Computed values

| Crystal | Space group | Case | Functional | Remark | Result |
|---|---|---|---|---|---|
| amorphous oxide with a metal composition of In:Ga:Zn = 3:1:1 | - | In atom (bonded to 6 O; 3.11 Å from the defect) at interstitial H (charge -1; as a hydroxyl; nearest metals Ga at 2.5 Å, In at 2.6 Å, In at 2.6 Å, Ga at 2.6 Å and In at 3.1 Å) | LAK on r2SCAN geometries | such values missed their lab check, which had only other elements; a learned potential made the glass; metals trap two of the electrons, and in HSE06 such forms are almost never as stable as charge +1 | C_Q(¹¹⁵In) 169 MHz |
| non-crystalline In-Ga oxide of metal composition In:Ga = 1:2 | - | O atom (neighbours Ga at 1.86 Å (which has 5 O), Ga at 1.93 Å (5 O), In at 2.44 Å (6 O); 2.87 Å from the defect) at an O vacancy (charge +2; the missing O was bonded to 1 In and 2 Ga; nearest metals Ga at 2.1 Å, Ga at 2.4 Å, Ga at 2.8 Å, In at 3.2 Å and Ga at 3.4 Å) | LAK ΔSCF on r2SCAN geometries | not checked against measurements; a learned potential made the glass; includes a lasting rearrangement of the glass; without the cell's charged background, about 0.2 eV higher per unit of positive charge | ΔEB(O 1s) with respect to the pristine-film O average -0.58 eV |
| stibnite Sb2S3 | - | Ag(Sb) defect, at the 4c position, 6 × S at ⟨d⟩ = 2.84 Å, Δμ = 0 for every species exchanged, relative to its elemental phase | HSE06 hybrid DFT | not checked against measurements | defect formation energy at the valence band maximum (q = +1) 1.01 eV |
| Ga1 N1 | - | Mn(Ga)–Li(Ga) pair, charge 0, Cs symmetry, local vibrational mode: the highest of 7, mostly of atoms other than the defect's Li | r2SCAN meta-GGA | - | fractional contribution to the kinetic energy of the mode from one nitrogen atom located 2.21 Å from the defect lithium 0.67; fraction of the mode's kinetic energy on a nearby Mn atom 0.13; fractional contribution to the kinetic energy of the mode from one nitrogen atom located 2.00 Å from the defect lithium 0.03 |
| hexagonal GeO2 | - | P(O) defect | HSE06 hybrid DFT | this charge state isn't settled | nearest-neighbor P-O distance (charge state +7) 1.53 Å; P off-site displacement, q = +7 2.72 Å; nearest-neighbor P-O distance (charge state +6) 1.52 Å; P off-site displacement, q = +6 2.80 Å; P off-site displacement, q = +3 1.95 Å |
| bare monoclinic HfO2(-111) | - | one impact of a neutral 25 eV Br atom, incident along the normal, aimed at a point 0.1 Å from the highest Hf atom, on a line that passes 1.69 Å from O at the top and 0.10 Å from Hf 0.9 Å below the top, slab at 0 K | RPBE molecular dynamics | not checked against measurements; one trajectory, not a mean | number of lost slab bonds between the atoms that remain, after relaxing 3; bond formation count in the slab between the remaining atoms, after relaxing 3 |
| gas-phase ligand exchange between Ta(CH3O)5 and Al(CH3)3 to form Ta(CH3O)4(CH3) and Al(CH3O)(CH3)2 | - | - | ωB97X-D3(BJ) | - | newly formed Ta–C bond distance in product 1 2.15 Å; BO_Mayer(Ta–C) of the new bond in product 1 1.08; Hirshfeld charge of Ta in the first product 0.82 e; d(Al–O) of the new bond in the second product 1.70 Å; Mayer bond order of the new Al-O bond in the second product 1.14; Hirshfeld charge at the Al center of the second product 0.62 e |
| O vacancy near the interface between amorphous Al2O3 and monolayer WSe2, Al2O3 on top | - | distance to interface 2 = 5.5 Å, in a-Al2O3, Al coordination number 3 | HSE06+D3(BJ) | one site in one model; a metastable level; this method missed its lab check | Fermi level at the +1/0 charge-state crossover, relative to the monolayer WSe2 VBM 0.80 eV; (+1/0) charge transition level relative to the monolayer WSe2 CBM, measured downward 0.95 eV; E(+1/0) − EV, with EV of amorphous Al2O3 3.11 eV; (+1/0) charge transition level below the CBM of amorphous Al2O3 2.33 eV |
| the reactant complex of the gas-phase protolysis Al(CH3)2Cl + (CH3)2NNH2 → Al(CH3N(CH3)NH)(CH3)Cl + CH4 | - | singlet | PW6B95-D3(BJ)//ωB97X-D3(BJ) | not checked against measurements | H(298 K) − ΣH(free reactants, 298 K) -128.7 kJ mol⁻¹ |
| Au | Fm-3m, No. 225 | N bound to a monovacancy, N in 3-fold Au coordination | PBEsol on rescaled r2SCAN geometries | not checked against measurements | interstitial N–vacancy binding energy without zero-point correction (positive = attractive) 0.27 eV; N–vacancy binding energy (relative to interstitial N, positive for attraction, with r2SCAN ZPE correction) 0.29 eV |
| Ni1 Si1 | Pnma, No. 62 | Pt_Ni–O_Ni pair (with O off-center), MnP structure type, 96-site cell, separated by 3.42 Å (3.34 Å between the unrelaxed lattice sites), 1 common host neighbour(s), O with 3 Si neighbours | PBEsol on rescaled r2SCAN geometries | not checked against measurements; may include binding to the vacancy beside O; the interaction reaches far, so further shells and periodic images may matter | binding energy (positive for attraction) 0.128 eV |
| bilayer of GaSe-type Ga2SSe (S-Ga-Ga-Se from the bottom) on SnS2 sliding from AbC AbbA to AbC BccB stacking | - | sites labeled bottom to top, uppercase for anions and lowercase for cations, strained to the same lattice parameter | r2SCAN+rVV10 | not checked against measurements | interlayer binding energy (in AbC BccB stacking) 15.28 meV/Å²; sliding barrier out of AbC BccB stacking 15.68 meV per unit cell; sliding barrier per area (out of AbC BccB stacking) 1.352 meV/Å²; sliding barrier out of AbC AbbA stacking 14.84 meV per unit cell |
| Al1 As1 | F-43m, No. 216 | pure shear stress on the (110) plane in the [001] direction | r2SCAN meta-GGA | - | energy increase ΔE relative to the unsheared crystal at 1.4% shear strain 0.8 meV per atom; energy increase ΔE relative to the unsheared crystal at 3.5% shear strain 5.1 meV per atom; energy increase ΔE relative to the unsheared crystal at 7% shear strain 20.5 meV per atom; energy increase ΔE relative to the unsheared crystal at 10.5% shear strain 46.3 meV per atom; energy increase ΔE relative to the unsheared crystal at 14% shear strain 82.7 meV per atom; energy increase ΔE relative to the unsheared crystal at 17.5% shear strain 130.0 meV per atom |
| gas-phase protolysis Pt(MeCp)(CH3)3 + CH3CH2OH → Pt(CH3CH2O)(MeCp)(CH3)2 + CH4 | - | - | ωB97X-D3(BJ) | - | newly formed Pt–O bond distance in product 1 2.00 Å; BO_Mayer(Pt–O) of the new bond in product 1 0.70; Hirshfeld charge of Pt in the first product 0.55 e; d(H–C) of the new bond in the second product 1.10 Å; Mayer bond order of the new H-C bond in the second product 1.00 |
| amorphous oxide with a metal composition of In:Ga:Zn = 5:1:6 | - | In atom (bonded to 3 O; to 4 O without the defect; 1.88 Å from the defect) at an O vacancy holding one H (charge -1; as H on metal; the missing O was bonded to 2 In and 2 Zn; nearest metals Zn at 1.8 Å, In at 1.9 Å, In at 1.9 Å, Zn at 2.5 Å and Zn at 3.1 Å) | HSE06 on r2SCAN geometries | such values missed their lab check, which had only other elements; a learned potential made the glass; the structure isn't a minimum in HSE06; metals trap two of the electrons, and in HSE06 such forms are almost never as stable as charge +1; the sign means little, as η is near 1 | C_Q(¹¹⁵In) -64 MHz |
| HfN(100) surface carrying 2.5 adsorbed fluorine atoms per nm², with no adsorbates beforehand | - | reaction HF(g) → F(surface) + 1/2 H2(g), A = 0.81 nm² per surface cell | rev-vdW-DF2//r2SCAN+rVV10 | not checked against measurements | coverage-averaged reaction energy, 0 → this coverage -2.43 eV |
| bulk PbF2 crystal | Fm-3m | etch reaction PbF2(s) + PMe3(g) → PbF2(PMe3)(g) | ωB97M-V//r2SCAN+rVV10 | only r2SCAN+rVV10 has a lab check's verdict | overall reaction energy per atom removed 1.61 eV |
| pristine InP(110) | - | N atom (in H3N2; bonded to 2 H and N, and to In of the surface) of the adsorbed product of the step N2H4 → NHNH2* + H* (N2H4 dissociates at a bond to H), adsorbed at an areal density of 0.68/nm² | r2SCAN ΔSCF on r2SCAN+rVV10 geometries | not checked against measurements; the product may have lower forms | N 1s XPS chemical shift referenced to the N atom bonded to N and 2 H in the free N2H4 molecule -1.05 eV; N 1s chemical shift in the initial-state approximation, referenced to nitrogen bonded to 2 H and one N in the free N2H4 molecule 1.99 eV; core-hole screening contribution to the N 1s binding energy shift with respect to N bound to 2 H and another N in gaseous N2H4 -3.04 eV |
| the reaction Co(acac)3(g) + 2 SiH4(g) → CoSi2(s) + 3 CH3CCH(g) + 6 CO(g) + 17/2 H2(g) | - | acac: acetylacetonate | optB88-vdW//rev-vdW-DF2 | this method missed its lab check, putting depositions too far uphill | electronic reaction energy ΔEr 13.32 eV; Gibbs free energy change at 200 °C for gaseous reactants and products each at 1 bar 1.45 eV; Gibbs free energy change at 300 °C for gaseous reactants and products each at 1 bar -0.65 eV; Gibbs free energy change at 400 °C for gaseous reactants and products each at 1 bar -2.76 eV |
| substitutional fluorine impurity (F_O) in amorphous In-Ga-Zn-O of composition In:Ga:Zn = 3:1:2 | - | O site with Ga–O = 1.95 Å and In–O = 2.08, 2.19, 2.27 Å before defect formation | HISS | a learned potential made the glass; not checked against measurements; one site in one model | Fermi level, counted upwards from the conduction band minimum, at which the ion takes two electrons and parts into a neutral O vacancy and a distant ion (charge +1) -0.37 eV |
| gaseous AsH2(iPr) | - | name: isopropylarsine | binary-encounter-Bethe (BEB) theory on G0W0 levels//ωB97X-D3(BJ) | not checked against measurements | electron-impact TICS at 10 eV 0.130 Å²; electron-impact TICS at 12 eV 0.656 Å²; electron-impact TICS at 15 eV 2.31 Å²; electron-impact TICS at 20 eV 5.65 Å²; electron-impact TICS at 30 eV 10.3 Å²; electron-impact TICS at 50 eV 13.5 Å² |
| amorphous Ga2O3 | - | O atom (bonded to 3 Ga; 3.97 Å from the defect) at an O vacancy (charge +2; the missing O was bonded to 4 Ga; nearest metals Ga at 2.1 Å, Ga at 2.2 Å, Ga at 2.3 Å, Ga at 2.5 Å and Ga at 3.4 Å) | HSE06 on r2SCAN geometries | such values missed their lab check; a learned potential made the glass | ¹⁷O quadrupole coupling constant (C_Q) 4.81 MHz |
| clean (-111)-oriented monoclinic ZrO2 surface | - | C atom (bonded to 2 C and 2 Co) of intact adsorbed dicobalt hexacarbonyl tert-butylacetylene, adsorbed at an areal density of 0.75/nm² | r2SCAN ΔSCF on r2SCAN+rVV10 geometries | not checked against measurements; at best metastable, as a reacted form is lower | initial-state part of the C 1s shift (relative to C bonded to 2 C and 2 Co in gaseous CCTBA) -0.43 eV |
| β-ZrF4(100) bearing one additional ZrF4 unit | - | ligand transfer F* + SiCl4 → Cl* + SiFCl3, which hands Cl to the added Zr atom (originally bonded to 6 F; already with 1 Cl in place of as many F), A = 1.54 nm² per surface cell | r2SCAN+rVV10 | - | zero-point vibrational energy correction to the barrier from the adsorbed state 0.00 eV; zero-point correction to the apparent activation barrier, measured from the separated reactants 0.03 eV; zero-point correction to the adsorption energy before reaction 0.02 eV; zero-point energy correction to the reaction energy, from separated reactants to separated products 0.02 eV |